{"compound": "low-density amorphous InGaZnO4 (5.24 g/cm³)", "system": "O atom (neighbours Ga at 1.87 Å (which has 4 O), Zn at 2.08 Å (4 O), Zn at 2.13 Å (4 O), In at 2.19 Å (6 O)), defect-free, quenched sample 2", "method": "r2SCAN ΔSCF", "remark": "not checked against measurements; a learned potential made the glass", "O 1s core-level binding energy shift relative to the O average in the defect-free film [eV]": 0.22}
{"compound": "a-La2O3 on a-SiO2", "system": "O atom (bonded to 3 La at 2.29 to 2.63 Å; 2.4 Å into the amorphous La2O3 from the interface) in a stack", "method": "r2SCAN ΔSCF on HSE06 geometries", "remark": "atoms' shifts narrowly missed their lab check; one small model of the interface", "ΔE_B(O 1s) referenced to the average line position inside the a-La2O3 layer [eV]": 0.02}
{"compound": "a-Al2O3 on a-InGa3Zn2O8", "system": "O atom (bonded to 3 Al at 1.74 to 1.89 Å; 2.5 Å from the defect's centre; 5.1 Å into the amorphous Al2O3 from the interface) at an O vacancy (charge 0; 5.2 Å into the amorphous Al2O3 from the interface) in a stack", "method": "PBEsol ΔSCF on HSE06 geometries", "remark": "atoms' shifts narrowly missed their lab check; one small model of the interface; includes this model's interface dipole", "O 1s binding energy shift relative to the average inside the defect-free amorphous InGa3Zn2O8 [eV]": -0.50, "initial-state part of ΔE_B(O 1s) w.r.t. the mean E_B of interior sites in amorphous InGa3Zn2O8 with the defect absent [eV]": -1.32, "O 1s CLS, screening part (ref. mean line inside defect-free a-InGa3Zn2O8) [eV]": 0.82}
{"compound": "amorphous Al2O3 on (-201) β-Ga2O3", "system": "O atom (bonded to 2 Al at 1.76 to 1.78 Å with an angle of 126°; 1.0 Å into the amorphous Al2O3 from the interface) in a stack", "method": "HSE06 ΔSCF", "remark": "atoms' shifts narrowly missed their lab check; one small model of the interface; the glass has partly ordered; includes this model's interface dipole", "shift in the oxygen 1s binding energy from its average in the interior of the beta-Ga2O3 [eV]": -0.20}